DFT results

Calculations on GaAl(H2S)BrCl5·H2O (space group P-1) with r2SCAN+rVV10 yield a total magnetic moment per atom of 0.00 μ_B/atom.
Calculations on ordered Sn0.875Ge0.125O2 (space group Immm) with r²SCAN yield a phonon thermal conductivity κ_ph in the direction where it is highest, from the Boltzmann equation with r2SCAN at room temperature of 28.89 W/m-K.
With r2SCAN+rVV10, harmonic, we obtain for ordered Hf2BeGe0.5Si0.5Te (space group Pmm2) a r2SCAN+vdW rms vibrational amplitude of Ge per Cartesian direction at 298 K of 0.064 Å.
Calculations on CuAgO (space group Cmme) with r2SCAN+U yield a density of 6.85 g/cm^3.